First-principles data

Task: estimate the DFT-HSE06 result for zinc-site lithium (Li_Zn) in cubic Zn₈TeSe₇ in No. 216 (16e (0.62, 0.62, 0.62)).
Answer: transition level ε(-/0) measured from the VBM 0.10 eV and transition level ε(-/0) measured down from the CBM 1.97 eV

Task: estimate the r²SCAN with HSE06 band edges result for an interstitial cobalt atom (Coᵢ) in 4H-SiC in No. 186.
Answer: transition level ε(2+/3+) measured from the VBM 0.01 eV, transition level ε(2+/3+) measured down from the CBM 3.13 eV, transition level ε(+/2+) measured from the VBM 0.61 eV, transition level ε(+/2+) measured down from the CBM 2.54 eV, transition level ε(0/+) measured from the VBM 1.41 eV and transition level ε(0/+) measured down from the CBM 1.73 eV

Q: What does DFT-r2SCAN give for interstitial H next to interstitial N in wurtzite GaN in P63mc?
A: The transition level ε(+/2+) measured from the VBM is -0.38 eV and the transition level ε(0/+) measured from the VBM is 1.21 eV.

Task: estimate the r²SCAN with HSE06 band edges result for a magnesium-on-lithium antisite defect (Mg_Li) in cubic Li₂MgSi in No. 215 (Wyck. 3d, x/a = 0.5, y/b = 0, z/c = 0).
Answer: transition level ε(0/+) measured from the VBM 0.48 eV and transition level ε(0/+) measured down from the CBM 0.02 eV

Task: estimate the DFT-HSE06 result for barium-site erbium (Er_Ba) in trigonal BaMg₂Bi₂ in No. 164 (remark: 4f levels left out).
Answer: transition level ε(0/+) measured from the VBM 1.12 eV and transition level ε(0/+) measured down from the CBM 0.00 eV

Q: What does DFT-HSE06 give for strontium-site lithium (Li_Sr) in monoclinic SrSeO₃ in No. 14 (remark: further charges may be stable)?
A: The transition level ε(0/+) measured from the VBM is 0.06 eV, the transition level ε(0/+) measured down from the CBM is 5.83 eV, the transition level ε(-/0) measured from the VBM is 0.68 eV and the transition level ε(-/0) measured down from the CBM is 5.21 eV.

Task: estimate the DD-RSH-CAM result for arsenic-site carbon (C_As) in tetragonal K₂Mg₂AsP in No. 99.
Answer: transition level ε(0/+) measured from the VBM 0.56 eV, transition level ε(0/+) measured down from the CBM 2.13 eV, transition level ε(-/0) measured from the VBM 1.54 eV and transition level ε(-/0) measured down from the CBM 1.15 eV

Q: What does DFT-r2SCAN give for the complex formed by nitrogen-site sulfur and aluminum-site yttrium (S_N–Y_Al) in AlN (remark: at or just beyond a band edge in HSE06)?
A: The transition level ε(-/0) measured from the VBM is 4.95 eV.

Q: What does r²SCAN with HSE06 band edges give for an interstitial gold atom (Auᵢ) in beta-Si₃N₄?
A: The transition level ε(0/+) measured from the VBM is 3.18 eV, the transition level ε(0/+) measured down from the CBM is 2.59 eV, the transition level ε(-/0) measured from the VBM is 3.39 eV and the transition level ε(-/0) measured down from the CBM is 2.38 eV.

Task: estimate the DFT-HSE06 result for boron-site beryllium (Be_B) in cubic Y(BH₄)₃ in No. 226.
Answer: transition level ε(-/+) measured from the VBM 3.93 eV and transition level ε(-/+) measured down from the CBM 1.96 eV

Task: estimate the DD-RSH-CAM result for Br on S's site in Al4(P2S6)3 in C2 (site 4c at 0.08 0.02 0.76).
Answer: transition level ε(0/+) measured from the VBM 2.25 eV, transition level ε(0/+) measured down from the CBM 1.45 eV, transition level ε(-/0) measured from the VBM 2.27 eV and transition level ε(-/0) measured down from the CBM 1.44 eV

Q: What does DD-RSH-CAM give for aluminum-site silicon (Si_Al) in β-Ca₃Al₂N₄?
A: The transition level ε(0/+) measured from the VBM is 4.43 eV and the transition level ε(0/+) measured down from the CBM is 0.06 eV.